Calculated properties

formula; system; functional; remark; initial-state O 1s binding-energy shift (relative to its element's mean in the defect-free film) [eV]; initial-state O 1s binding-energy shift (relative to the same atom without the defect) [eV]
a-InGaZnO₄ at a low density of 5.53 g/cm³; "O atom (bonded to 1 In, 2 Ga and 1 Zn; 3.73 Å from the defect) at interstitial H (charge -1; as a hydroxyl; nearest metals Zn at 2.4 Å, Zn at 2.5 Å, Zn at 2.6 Å, In at 3.3 Å and Ga at 3.4 Å)"; DFT (r2SCAN); "not checked against measurements; a learned potential made the glass; it may ionize in a larger cell; metals trap two of the electrons, and in HSE06 such forms are almost never as stable as charge +1; includes a lasting rearrangement of the glass; without the cell's charged background, about 0.2 eV higher per unit of positive charge; with the core hole its sign may differ"; 0.42; 0.03